Simulation summary

SF$_{6}$ adsorption on fluorinated rutile-phase TiO$_{2}$(110) (5.2 F_t and 5.2 F_br per nm²) (associative (non-dissociative) adsorption at 0.87 nm⁻²) was studied in r²SCAN+rVV10 (remark: the surface is metastable, as it has a lower form), where its shortest non-bonded adsorbate F to surface Ti distance equals 3.61 angstrom and its largest change in S–F bond distance upon adsorption equals 0.004 angstrom.